Crystal	Case	Method	Remark	Nuclear quadrupole coupling constant C_Q of ¹⁷O [MHz]
a-Ga-Zn-O (cation ratio Ga:Zn = 1:1)	O atom (bonded to 2 Ga and 2 Zn; to 2 Ga and 1 Zn without the defect; 2.37 Å from the defect) at an O vacancy (charge +2; the missing O was bonded to 2 Ga and 1 Zn; nearest metals Zn at 1.6 Å, Ga at 2.2 Å, Ga at 2.6 Å, Zn at 3.2 Å and Ga at 3.3 Å)	LAK on r2SCAN geometries	such values missed their lab check; a learned potential made the glass; includes a lasting rearrangement of the glass	3.34